{"compound": "OH-terminated amorphous HfO2 (6.7 OH nm⁻²)", "system": "reaction [C4H9S]* + Y(MeCp)3 → MeCp* + [C4H9S]Y(MeCp)2 (Y(MeCp)3 = tris(methylcyclopentadienyl)yttrium) at a full inhibitor layer of butanethiol (bound by BuSH + OH* → C4H9S* + H2O; 3.3 per nm²), lateral cell area: 1.19 nm²", "method": "HSE06-D3(BJ)//r2SCAN+rVV10", "remark": "not checked against measurements; in the adsorbed product the ligand only bridges to the surface; one patch of a glass that a learned potential made", "energy change of reaction from isolated reactants to adsorbed products [eV]": -0.32}